Bi₂TeSe₂ in No. 12, 2D sheet, number of layers: 2 | DFT-LDA | VBM depth below vacuum 5.50 eV